First-principles data

When the reaction C2H2N3* + H2 → triazole + H* at a full inhibitor layer of 1,2,4-triazole (bound by triazole + OH* → C2H2N3* + H2O; 3.4 per nm²) on a-SiO₂ (4.1 OH/nm²) (1.45 nm² periodic slab, gas held at 10 Pa) is calculated with transition-state theory on HSE06-D3(BJ)//r2SCAN+rVV10 (remark: r2SCAN+rVV10 missed its lab check on layers' densities and losses; one patch of a glass that a learned potential made; the slab has a lower form), the Arrhenius activation energy of the reaction from the adsorbed state at 250 °C is 1.36 eV, the log k (base 10, k in s⁻¹) for the surface reaction from the adsorbed state at 250 °C is -2.5, the base-10 logarithm of the reverse rate coefficient in s⁻¹ at 250 °C is -0.2, the Arrhenius activation energy of the gaseous product's desorption step, 250 °C is 0.61 eV, the lg(k_des/s⁻¹) for gaseous product desorption, T = 250 °C is 10.4 and the decadic logarithm of the reaction probability per incident molecule at 250 °C is -15.3.
When interstitial fluorine in wurtzite GaN (-1 charge state, C_3v configuration) is calculated with RPBE at r2SCAN's lattice (remark: further local modes may be missing), the mean separation of the defect's fluorine atom from 3 neighbouring gallium atoms is 2.005 Å.
We ran r2SCAN on the complex formed by phosphorus incorporated on the silicon sublattice and a carbon-site vacancy in zinc-blende SiC (minimum-energy configuration at every charge state) (remark: not checked against measurements) and found that its lowest eigenvalue of the elastic dipole tensor in charge state +1, with the Fermi level at the VBM (positive for lattice expansion) is -11.3 eV, its elastic dipole tensor, middle principal component, q = +1, EF at VBM, positive if the defect expands the lattice is -11.3 eV and its elastic dipole tensor, max. principal value (q = +1, EF at VBM, > 0 for expansion) is 15.1 eV.
When an In atom (bonded to 3 C, and to O of the surface) of intact adsorbed InMe3 on Si(100)-(2×1), with one OH and one H on each dimer, and every OH on the same side of the row (coverage 0.85 per nm²) is calculated with r2SCAN ΔSCF on r2SCAN+rVV10 geometries (remark: not checked against measurements), the In 3d5/2 binding energy shift relative to In bonded to 3 C in gas-phase trimethylindium is -2.08 eV, the initial-state part of the In 3d5/2 shift (relative to In bonded to 3 C in gaseous InMe3) is -0.72 eV and the final-state (screening) part of the In 3d5/2 shift (relative to In bonded to 3 C in gaseous InMe3) is -1.36 eV.
We ran r2SCAN on the (20-21)[1-210] symmetric tilt grain boundary in hcp Ti (remark: not checked against measurements) and found that its bulk W_sep on the GB planes is 4.17 J m-2.
We ran HSE06 on Bi atom adsorbed on the surface of a freestanding 1T-SnS₂ monolayer (remark: depends on the cell's size; not checked against measurements) and found that its formation energy for q = 0 with μ_Bi = E(bulk Bi) is 1.73 eV.
We ran r2SCAN-D4/SMD//B3LYP-D4 on the aqueous reaction H2O + In(OH)2(OInF(OH)(H2O))(H2O) → InF(OH)2(H2O) + In(OH)3(H2O) (undissociated molecules at 1 mol/L in pure water, no explicit solvent) (remark: checked against only a few measurements) and found that its free-energy change ΔG from reactants to products at 25 °C is 40.4 kJ mol⁻¹.
We ran r2SCAN-D4/SMD//B3LYP-D4 with no outer waters on the ligand substitution [Zn(H₂O)₆]²⁺ + C₃H₁₀N₂ ⇄ [Zn(C₃H₁₀N₂)(H₂O)₄]²⁺ + 2 H₂O in aqueous medium (ligand, in any protonation state: 1,3-diaminopropane) (remark: the same calculation in ωB97M-V/SMD missed its lab check; the method's mean absolute error on like measurements is 8.8 log units) and found that its log₁₀ K_bind (25 °C) is 10.7.
We ran r2SCAN+rVV10 on the reaction [C5H14NSi]* + InMe3 → Me* + [C5H14NSi]InMe2* (InMe3 = trimethylindium) at a full inhibitor layer of (dimethylamino)trimethylsilane (bound by SiMe3(NMe2) → SiC5H14N* + ½ H2; 2.0 per nm²) on clean (110) facet of Mo (1.54 nm² surface unit cell) (remark: not checked against measurements) and found that its reaction energy from the separated reactants to the adsorbed products is 0.17 eV.
We ran B2GP-PLYP-D3(BJ)//ωB97X-D3(BJ) on the gas-phase dissociative electron attachment e⁻ + AlH2(NMe3) → AlH2⁻ + NMe3 (remark: not checked against measurements) and found that its reaction threshold energy from thermochemistry at 0 K is 0.26 eV.
We ran rev-vdW-DF2 on SiMe3(NEt2) adsorbed on bare RuO2(110) (coverage 0.85 per nm², reacted: split into SiC6H16N (on O) and CH3 (on Ru), 1 Si-C bond opened) (remark: the same calculation in r2SCAN+rVV10 missed its lab check; other products may be lower) and found that its ΔE_ads, reactive, from the gas phase (exothermic < 0) is -2.67 eV.
We ran ωB97M-V//ωB97X-D3(BJ) on the gas-phase dissociative ionization e⁻ + VO(OiPr) → V(OiPr) + O⁺ + 2 e⁻ (remark: not checked against measurements) and found that its reaction threshold energy from thermochemistry at 0 K is 20.15 eV.
We ran LC-ωPBE-D3(BJ)/SMD//B3LYP-D4 with no outer waters on the conversion of singlet octahedral [ZnCl(H₂O)₅]⁺ to singlet trigonal bipyramidal [ZnCl(H₂O)₄]⁺ in aqueous solution (atom balance closed with H2O(liq)) (remark: not checked against measurements) and found that its standard free energy change ΔG° at 25 °C is -4.8 kJ mol⁻¹.
When As on O's site in monoclinic HfO2 (P21/c) (in its lowest form at each charge) is calculated with HSE06 (remark: not checked against measurements), the formation enthalpy change ΔHf of the defect (q = -1, EF = E_VBM) at -1.5% hydrostatic volumetric strain is 145 meV, the formation enthalpy change ΔHf of the defect (q = -1, EF = E_VBM) at +1.5% hydrostatic volumetric strain is -147 meV, the formation energy at -2% (001) biaxial strain relative to the unstrained crystal, charge state -1, Fermi level at the valence band maximum is 839 meV, the formation energy at +2% (001) biaxial strain relative to the unstrained crystal, charge state -1, Fermi level at the valence band maximum is -779 meV, the formation energy change ΔE_form at the VBM for defect charge -1 (uniaxial stress ∥ [100], -1% strain) is 63 meV and the formation energy change ΔE_form at the VBM for defect charge -1 (uniaxial stress ∥ [100], +1% strain) is -77 meV.
When the band of the antisymmetric Mo-O stretch of O bonded to two Al and Mo (mixed with the bend of OH bonded to two Al; skeletal bend at Al bonded to six O; one mode per cell) at the reacting site after the step O-H* + O-MoF5* → (O)2MoF4* + HF (earlier: MoF6 binds at O-H and loses F as HF) on hydroxylated α-Al2O3(0001), with 15.3 bridging OH per nm² (1.4 nm² cell) is calculated with PBEsol (remark: not checked against measurements; the product may have lower forms; less sure, as it couples to atoms that were held; rough, from few k-points), the integrated IR absorption intensity per cell, summed over both in-plane polarisations is 1600 km/mol.
When the reaction Si-O + HF → Si-F + H-O of one molecule with one Si-O bond in Si₂N₂O with an amorphous structure (bond with the minimum transition-state energy among those sampled) is calculated with rev-vdW-DF2 on r2SCAN+rVV10 geometries (remark: barely checked against measurements; a learned potential made the glass; probably about 0.2 eV too low, to judge by coupled cluster on molecules; the molecule may have easier ways to react; the attacked bond doesn't fully break), the activation energy relative to the molecule's lowest-energy state next to the bond is 0.61 eV.